First-principles data

| Crystal | Space group | Theory | Theoretical band gap [eV] |
|---|---|---|---|
| ZnGaAsS | #160 | HSE06+D3 | 2.04 |